Simulation summary

Crystal, Symmetry, System, Theory, Remark, Result, experiment
(001) HfIn2O5 surface, #63, 5.4 Å thick, HISS+SOC, -, electron affinity 3.11 eV, -
Br4Na2Sn, #65, "neutral Sn self-interstitial, 28 atoms per supercell", LDA, -, calculated widest gap near the Fermi level 1.759 eV; calculated gap between filled and empty levels 0.404 eV, -
PtSrZn, -, "(10-10)-oriented film, ~12 Å thick, indexed on the ordered crystal's axes, outermost Sr replaced by Ba", PBEsol, -, calculated band gap 0.00 eV, -
Ba3Fe2InO9, #164, "Mn-on-Fe substitution, 1-in-4 replacement", r2SCAN, -, lattice constant a 5.657 Å; lattice constant c 6.958 Å; mean distance from the doped site to its 6 nearest neighbours 1.960 Å; change in volume per atom -0.308 %, -
(100) PbSe5Sr4 surface, #87, 14.7 Å thick, HISS+SOC, -, ionization energy 4.73 eV, -
Mo3N2, R-3c, -, PBEsol, -, volume 11.1 Å³ per atom, -
(100) InV2 surface, #139, 4.7 Å thick, LDA, doubtful: it includes the strain energy of another functional's geometry, surface energy 2.12 J/m², -
wurtzite cadmium sulphide, -, "Ir-on-Cd substitution, 1-in-18 replacement", AM05, -, net spin moment of the cell 3.001 μB; largest spin moment on one atom 1.629 μB, -
Heusler Pd2SnTm, -, -, HSE12s, -, calculated band gap 0.00 eV, "band gap = 0 eV (D0_3 (BiF3 type), a metal, no gap)"
Bi2Fe, #140, "Sn-on-Bi substitution, 1-in-16 replacement", rMS-RPBEl, doubtful: it includes the strain energy of another functional's geometry, substitution energy -0.32 eV, -
Ni7Ti, #225, "neutral Ti antisite on the Ni site (next to 12 Ni), 32-atom supercell, Ti-rich conditions", r2SCAN, -, formation energy -2.64 eV, -
FeSbV, #194, -, MACE-MPA-0 (machine-learned potential), -, volume 14.7 Å³ per atom, -
In2Sb2S3Te3, Pm, "sheet, 2 layers", r²SCAN+rVV10, -, density of states within about 0.2 eV of the Fermi level 0.179 states/eV per atom, -
CuS4TiZr, #74, "neutral Cu vacancy, 28 atoms per supercell", r2SCAN, -, mean outward shift of the defect site's first shell of neighbours 0.007 Å; largest shift of a host atom 0.062 Å, -
BiGa2Sr5, #140, -, BLYP, -, density of states within about 0.4 eV of the Fermi level 0.845 states/eV per atom, -
niobium (Nb), #227, "(111)-oriented surface, 11.0 Å thick", vdW-DF2, doubtful: it includes the strain energy of another functional's geometry, surface energy 2.04 J/m², "Nb (Im-3m): mean surface energy = 2.1 J/m² (high temperature, near melting point)"